Calculated properties

Ge2Sb4S3Te5 [Cm], Se substituting for S (site 1 of 3), 1 in 9 by PET-OMAD-S (machine-learned potential) (remark: doubtful: it includes the strain energy of another functional's geometry) => substitution energy E_sub 0.04 eV
PtAuCuIn [I-4m2], Fe dopant on a Pt site, 1 in 8 by LDA (remark: doubtful: it includes the strain energy of another functional's geometry) => substitution energy E_sub 1.63 eV
TiTa2NbCo8 [Cm], Zr dopant on a Ta site (next to 12 Co, 3 Ta and 1 Ti), 1 in 6 by MACE-MPA-0 (machine-learned potential) => substitution energy E_sub -0.14 eV
ZrIrGa5 [P4/mmm], Li dopant on a Ga site (12-fold site), 1 in 20 by r²SCAN+SOC (remark: doubtful) => substitution energy E_sub -0.44 eV